Q: What does HSE06 give for a substitutional zinc impurity neighboring a substitutional zinc impurity (Zn_{Si}–Zn_{Si}) in diamond cubic Si in Fd-3m (charge 0, spin 1, about D3d symmetry, nucleus: Si with 4 Si at 2.35 to 2.36 Å, 5.87 Å from the atom with the most spin, mean of 12 alike) (remark: the ground state is unsure; probably depends on the cell's size; the isotropic part lacks core polarization)?
A: The weakest principal silicon-29 hyperfine coupling is 0.40 MHz, the middle principal silicon-29 HFC value by magnitude is 0.49 MHz and the silicon-29 hyperfine interaction along the principal axis of strongest coupling is -1.19 MHz.

Q: What does transition-state theory on RPBE with r2SCAN+rVV10's prefactor give for a homoepitaxial Mo adatom at a close-packed step of Mo(110), Ta solute atoms sitting in every other site of the step edge (remark: the same calculation in r2SCAN+rVV10 missed its lab check on barriers; the added element's arrangement is assumed)?
A: The terrace site-to-site jump frequency per path at 25 °C is 6.5 s⁻¹, the terrace site-to-site jump frequency per path at 100 °C is 1300 s⁻¹, the terrace site-to-site jump frequency per path at 250 °C is 580000 s⁻¹ and the terrace site-to-site jump frequency per path at 400 °C is 1.7e+07 s⁻¹.

Q: What does RPBE ΔSCF on r2SCAN+rVV10 geometries give for a Mo atom (in F4Mo; bonded to 4 F, and to W of the surface) of reacted MoF6 (split into F4Mo (on W) and 2 × F (on W)) on bare W(110) slab (adsorbate coverage of 0.88 per nm²) (remark: not checked against measurements; other products may be lower; less sure for a transition metal in a compound)?
A: The ΔEB(Mo 3d5/2) relative to Mo bound to 6 F in MoF6(g), with the adsorbate-free work function φ added to the Fermi-referenced EB is -9.47 eV.

Task: estimate the PBEsol ΔSCF on r2SCAN+rVV10 geometries result for a surface Si atom (bonded to 4 Co and 3 Si, and to W of the adsorbate; 1.6 Å below the adsorbate-free surface's top heavy atom) beside reacted WCl5 (split into Cl2W (on Co and Si), 2 × Cl (on Si) and Cl (on Co and Si)) on bare CoSi2(111), ending in a Si-Co-Si trilayer (coverage 0.91 per nm²) (remark: its lab check passed, but had no case like this; other products may be lower).
Answer: Si 2p3/2 binding energy (referenced to the Fermi level, calibrated to one measured line) 99.52 eV and XPS chemical shift of Si 2p3/2 from the substrate component -0.06 eV

Task: estimate the PBEsol result for the band of the rock of CH3 bonded to Si (the highest in wavenumber of 3 such; 3 modes per cell) at the reacting site after the step O-H* + SiMe3(NMe2) → O-SiMe3* + HNMe2 on hydroxylated bixbyite-type In2O3(111) (3.4 bridging OH nm⁻²) (lateral cell size 1.8 nm²) (remark: not checked against measurements; the product may have lower forms).
Answer: out-of-plane IR intensity per cell 11 km/mol

Task: estimate the r2SCAN+rVV10 result for a gain peak (mostly the antisymmetric C-H stretch of CH3 bonded to Si) in the infrared difference spectrum (after less before, reacting groups only, field normal to the surface, 20 cm-1 line width) of the step O-H* + SiMe3(NMe2) → O-SiMe3* + HNMe2 on OH-covered monoclinic HfO2(-111) (2.3 terminal OH nm⁻², 2.3 bridging OH nm⁻²) (lateral cell size 1.3 nm²) (remark: such values missed their lab check in r2SCAN+rVV10; the product may have lower forms).
Answer: harmonic frequency ω 3087 cm-1

Task: estimate the r2SCAN result for a Zn atom (bonded to 4 O; 3.41 Å from the defect) at an O vacancy holding one H (charge +1; as H on metal; the missing O was bonded to 4 Zn; nearest metals Zn at 2.0 Å, Zn at 2.1 Å, Zn at 2.2 Å, Zn at 2.6 Å and Zn at 3.6 Å) in amorphous In-Zn oxide (In:Zn = 1:5) (remark: not checked against measurements; a learned potential made the glass; includes a lasting rearrangement of the glass; without the cell's charged background, about 0.2 eV higher per unit of positive charge; with the core hole its sign may differ).
Answer: Zn 1s XPS binding energy shift (initial-state approximation) referenced to the mean of all Zn sites in the defect-free film 0.15 eV and Zn 1s BE shift (initial state only, same atom, defective minus pristine) 0.07 eV

Task: estimate the PBE0-D3(BJ)/SMD//B3LYP-D4 result for the aqueous cleavage of the Si-O bond of Si(OSiH3)(OH)F-OSiH3 (a cluster model of SiO2) by HF (3 further explicit waters, etchant at 1 mol/L, associative path) (remark: this method missed its lab check).
Answer: largest free energy barrier at 25 °C measured from the reactants or any preceding minimum 48.7 kJ/mol and log10 of the per-bond transition state theory rate in s⁻¹ at 25 °C in 1 M etchant 4.3